DFT results

* orthorhombic ordered Ba0.5Sr0.5HfO3 (space group No. 38), (001) biaxial strain, ε∥ = +2%, ε⊥ = 0: LDA average nearest-neighbor distance 2.232 angstrom, minimum first-shell distance around Sr 2.879 angstrom, longest center-to-vertex distance in the Sr coordination polyhedron 2.950 angstrom
* Zr4S5Se3, sheet, +3.2% biaxial strain in its plane: r2SCAN (remark: doubtful) electron effective mass m* 0.56 m0
* monoclinic ordered Ge0.5Si2.5N4 (space group No. 6), -1.5% [001] uniaxial strain: PBE volume 10.9 Å³ per atom
* rhombohedral B1 Be2 F2 Na1 O3 (space group No. 155), 5 GPa: r2SCAN unit-cell parameter a 4.385 angstrom, unit-cell edge length c 13.92 angstrom, mass density 2.962 g cm⁻³, average nearest-neighbor distance 1.558 angstrom, avg. NN distance at the Na site (6 neighbors) 2.542 angstrom
* Ag2Hg (space group P-6m2): PET-OMAD-S (machine-learned potential) ΘD (elastic) 140.8 K
* Ca1 O4 Sn3, sheet, same cell size and shape as PbSn3O4: vdW-DF-cx (remark: doubtful) CBM depth below vacuum 2.92 eV
* calcite-type VBO3: PBE compression modulus 188 GPa
* tetragonal ordered Ca0.5Ba0.5TiO3 (space group No. 123): HSE06 computed band gap 3.14 eV